DFT results

Compound & Symmetry & Case & Functional & Result \\
\hline
Sc$_4$Hf$_8$Ta$_4$C$_{15}$ & P2/c, monoclinic & dilute-limit O incorporation & r2SCAN meta-GGA & heat of solution of O on C's site -7.26 eV; heat of solution of O on C's site at saturation -0.52 eV; change of volume by one atom of O on C's site -4.8 Å³ \\
Sr$_4$Bi$_2$Se & I-42d, tetragonal & - & r2SCAN meta-GGA & shear modulus 17 GPa; Young's modulus 44 GPa \\
LaZn$_2$AlSi & Imm2, orthorhombic & - & r2SCAN+rVV10 & density 5.72 g/cm³; energy above competing phases 1 meV/atom; cohesive energy 3.74 eV/atom; states at Fermi level 0.24 per eV per atom \\
Sc5Te4Se4 & P2/m & - & r2SCAN+rVV10 & net magnetic moment 0.00 μB/atom \\